[scalar-relativistic MP2] Mg + Rb system (two neutral atoms in free space), lowest electronic state found, classical scattering by the repulsive part of the potential, by centre-of-mass energy (remark: not checked against measurements): cross section for momentum transfer at an energy of 100 eV = 3.74 Å², cross section for momentum transfer at an energy of 300 eV = 2.00 Å², cross section for momentum transfer at an energy of 1000 eV = 0.973 Å², cross section for momentum transfer at an energy of 3000 eV = 0.441 Å²
[DFT (LDA)] La-substituted Ga0.75Sc0.25N in the layered hexagonal phase, kept flat, with La at 12.5% cation-site occupancy, stress-free, one quasi-random Ga30Sc12La6N48 cell (remark: not checked against measurements): unit-cell dimension a = 3.503 Å, unit-cell dimension along the c axis = 4.655 Å
[CCSD(T)-corrected RPA+rSE//r2SCAN+rVV10] adsorbed HF on β-Si3N4(10-10) with surface densities of 4.5 nm⁻² NH2 and 4.5 nm⁻² NH, coverage 0.76 per nm², intact (remark: not checked against measurements): E_ads (negative for stable adsorption) = -0.69 eV
[r2SCAN + Landauer transport] O interstitial at a (101) twin boundary in C54-phase TiSi2, 1.24 solute atoms per nm², with a the shortest axis and c the longest (remark: this method missed its lab check on pure metals' clean boundaries; may not be converged): increase in resistance-area product over the clean boundary = 0.11 fΩ m², resistance–area product (RA) = 1.09 fΩ m², mean electron reflection probability = 41.3 %, area-normalised Landauer conductance, G/A = 0.3779 ×10¹⁵ S/m²
[rev-vdW-DF2] decomposition of adsorbed Mo(NH2)(HF)F3 to adsorbed Mo(NH2)F3 and HF over the Mo/N-terminated (001) surface of β-Mo2N (remark: this method missed its lab check): E_TS − E_IS, with the adsorbed reactant as initial state = 0.13 eV
[r2SCAN+rVV10//rev-vdW-DF2] the reaction Ni(CH3C(O)CC(CH3)O)(acac)* → Ni(acac)* + CH3C(O)CC(CH3)O* on Al/Ni-terminated NiAl(110), acac: acetylacetonate (remark: the same calculation in rev-vdW-DF2 missed its lab check; no saddle was found on the path): energy barrier of the proposed pathway from the adsorbed reactant = 0.23 eV
[PBE0-D3(BJ)] gas-phase reaction SiMe3(SiMe3) → SiMe3 + SiMe3: Si-Si distance to the leaving ligand in the reactant = 2.349 Å, total Wiberg-Mayer bond order to the leaving ligand = 0.90, relaxed stretching force constant of the bond being broken = 164 N/m, unrelaxed electronic dissociation energy = 327 kJ/mol
[DFT (r2SCAN)] non-crystalline In–Ga–Zn oxide with [In]:[Ga]:[Zn] = 2:1:2, O atom (bonded to 4 In; 3.21 Å from the defect) at interstitial H (charge +1; as a hydroxyl; nearest metals Zn at 2.5 Å, Zn at 2.5 Å, Zn at 2.5 Å, In at 2.6 Å and In at 2.7 Å) (remark: such values missed their lab check; a learned potential made the glass; the structure isn't a minimum in HSE06): ¹⁷O NMR quadrupolar coupling parameter C_Q = -2.69 MHz, asymmetry parameter η of the electric field gradient tensor = 0.70